First-principles data

Q: What does r²SCAN+rVV10 give for a SnWO4(010)/NiWO4(120) junction?
A: The ideal work of separation (W_sep) is 0.75 J/m2 and the minimum distance across the interface d_min is 1.92 Å.

Task: estimate the r²SCAN+rVV10 result for Fd-3m YPt2(111) on P63/mmc La(0001).
Answer: ideal work of separation (W_sep) 3.30 J/m2, minimum distance across the interface d_min 2.75 Å and Φ(YPt2) − Φ(La) 1.52 eV

Q: What does r²SCAN+rVV10 give for F-43m BN(110) on P21/c SrBiO3(10-1)?
A: The ideal work of separation (W_sep) is 1.82 J/m2, the minimum distance across the interface d_min is 1.50 Å and the interface dipole potential step ΔV is 2.49 eV.

Task: estimate the r²SCAN+rVV10 result for a NbPd3(001)/TaC(100) junction.
Answer: ideal work of separation (W_sep) 3.45 J/m2, minimum distance across the interface d_min 2.09 Å and Φ(NbPd3) − Φ(TaC) 1.22 eV